Computed values

Crystal  Space group  System  Theory  Remark  Result
3C-SiC  F-43m  Ta on C's site  r2SCAN with HSE06 band edges  spin-orbit coupling matters here, and is left out; less sure for a partly filled d or f shell; a charge may not be stable  trap level E<sub>t</sub> − E<sub>v</sub> (+1/+2) 0.92 eV; trap depth E<sub>c</sub> − E<sub>t</sub> (+1/+2) 1.31 eV
germanium  -  interstitial hydrogen, ground-state configuration in each charge state  DD-r2SCAN  -  trap level E<sub>t</sub> − E<sub>v</sub> (-1/+1) 0.38 eV; d(E<sub>T</sub> − E<sub>V</sub>)/dp, +1/-1 level -25 meV/GPa; pressure coefficient of the (+1/-1) transition level relative to the conduction band, as depth below the CBM 73 meV/GPa